Simulation summary

[r2SCAN meta-GGA] MgAl2Ge2N4 [P-3m1, trigonal]: volumetric mass density = 4.12 g/cm^3, energy relative to competing phases = 304 meV atom⁻¹, cohesive energy E_c = 4.73 eV/atom